DFT results

compound, space group, case, functional, surface formation energy [J/m^2]
La2SiO4Te, Pbcm, (011) surface, r²SCAN, 0.69
CdMgSiS₄, I4̄, (110) slab, r2SCAN+rVV10, 0.60
Sc2TeS, R-3m, (10-14) surface, r²SCAN, 0.53
Ca4Cu3Ga, Pm, (001) surface, r²SCAN, 0.31
intermetallic Zr₆CuAu₂, I4/mmm, (109) slab, r²SCAN, 1.62
Sn₃GeO₈, P2/m, (100) slab, r²SCAN, 1.39
La₂ScAlO₆ (lanthanum scandium aluminum oxide), P2₁/c, (112̄) slab, r²SCAN, 1.31
boron nitride (BN), P6₃mc, (213̄0) slab, r2SCAN+rVV10, 2.96
HgCuSiPS₂, P2₁, (101) slab, r²SCAN, 0.27
B7C4N7, Cc, (130) surface, r²SCAN, 2.57
NiIrSi₂ (nickel iridium silicide), Pmn2₁, "(011) slab, no spin", r2SCAN+rVV10, 2.50
Cd₄ZnS₅ (cadmium zinc sulfide), R3m, (112̄0) slab, r²SCAN, 0.43
K₂N₂O₅, Pmn2₁, (010) slab, r²SCAN, 0.18
Co₅Mg₂SiB₂, P4/mbm, "(211) slab, no spin", r²SCAN, 2.57
intermetallic Ir₄Cu₂Ga₉, P4̄c2, (001) slab, r²SCAN, 1.52
ScAl₃Te₆ (scandium aluminum telluride), P3̄1c, (213̄0) slab, r2SCAN+rVV10, 0.40
Li2H4TeO6, P1, (001) surface, r2SCAN+rVV10, 0.53
Sc₃RuBr₄ (scandium ruthenium bromide), P2₁/m, (102) slab, r2SCAN+rVV10, 0.15
IrSiTe, C2/c, (101) surface, r2SCAN+rVV10, 1.40
ScHfSi2, Amm2, (111) surface, r²SCAN, 1.49
Ca₂Ni₃O₈ (calcium nickel oxide), C2/m, "(110) slab, no spin", r2SCAN+U+rVV10, 1.61
Cd₄Te₃S, Pmm2, (122) slab, r2SCAN+rVV10, 0.39
intermetallic NbCoCuIn, F4̄3m, (111) slab, r²SCAN, 1.93
intermetallic ZrCu₄Zn, F4̄3m, (331) slab, r²SCAN, 1.91